First-principles data

| Formula | Symmetry | System | Theory | Remark | Result | experiment |
|---|---|---|---|---|---|---|
| TiO2(B) | C2/m | +2.4% uniaxial strain along [010] | SevenNet-0 (machine-learned potential) | - | strain energy per atom 4.274 meV atom⁻¹; uniaxial stress σ (positive in tension) 4.679 GPa | - |
| CaLa2TiO6 | P21/c | - | PBE | doubtful: it includes the strain energy of another functional's geometry | formation energy from the elements -3.25 eV per atom | - |
| rock-salt CaS | Fm-3m | (111) plane strained biaxially by +1.2% | PBE | - | static dielectric constant ε0 12.6 | unstrained CaS (Fm-3m): static permittivity 9.3 |
| VCuCl2F | P2/m | - | r²SCAN | not the ground state | largest local magnetic moment (spin contribution) 2.654 μ_B | - |
| tetragonal Ni2Co2FeAl3 | I4mm | ε_[100] = -0.8%, uniaxial | EAM (force field) | - | volume 12.7 Å³ per atom | - |
| MoSSe | - | sheet | MACE-MPA-0 (machine-learned potential) | - | lowest zone-centre optic mode frequency (negative when imaginary) 103.1 1/cm | - |
| tetragonal SnHfO4 | P4/mmm | - | PBE0 | - | calculated electronic band gap 3.03 eV | - |
| double perovskite TiLa2MgO6 | - | ε_[100] = -1.6%, uniaxial | PBEsol | - | calculated electronic band gap 3.31 eV | - |
| monoclinic ordered Li2Mg0.5Zn0.5Si0.5Ge0.5O4 | Pm | at a pressure of 3 GPa | PET-OMat-S (machine-learned potential) | - | volume 10.5 Å³ per atom | - |
| orthorhombic Cr3NbC4 | Pmmm | - | PET-OMat-S (machine-learned potential) | - | formation energy from the elements 0.04 eV per atom | - |
| monoclinic NbYLi4N4 | P2/m | - | PBE | doubtful | average electron effective mass 0.60 m_0 | - |
| hexagonal AlCr2Ti2N3 | P63mc | (0001) plane strained biaxially by -1.5% | PBE | - | DOS within ~0.4 eV of EF 0.493 states/eV per atom; strain energy per atom 6.669 meV atom⁻¹; mean in-plane stress (negative in compression) -6.490 GPa | - |